Computed values

DFT-r2SCAN gives orthorhombic SnNi2La (space group Pmma) a real part of the relative permittivity at 633 nm of -0.33 and an Im(ε) at 633 nm of 16. DFT-r2SCAN predicts that orthorhombic PtPdGe4 (space group Pnc2) has a real part of the relative permittivity at 633 nm of 0.80 and an Im(ε) at 633 nm of 23. r²SCAN+rVV10 gives tetragonal Y5SbTe4 (space group I4/mmm) a real part of the relative permittivity at 633 nm of 0.80 and an Im(ε) at 633 nm of 4.6. DFT-r2SCAN predicts that Ag6ZnGa8 (space group R-3) has a real part of the relative permittivity at 633 nm of -22 and an Im(ε) at 633 nm of 27. DFT-r2SCAN gives orthorhombic ordered Ga0.75Al0.25 (space group Imm2) a real part of the relative permittivity at 633 nm of -62 and an Im(ε) at 633 nm of 11. DFT-r2SCAN gives hexagonal PtLaSi (space group P-6m2) a real part of the relative permittivity at 633 nm of -6.4 and an Im(ε) at 633 nm of 15. DFT-r2SCAN gives monoclinic IrS2 (space group C2/m) a real part of the relative permittivity at 633 nm of 13 and an Im(ε) at 633 nm of 8.5. DFT-r2SCAN predicts that monoclinic Al7Au4Sr3 (space group C2/m) has a real part of the relative permittivity at 633 nm of -8.7 and an Im(ε) at 633 nm of 20.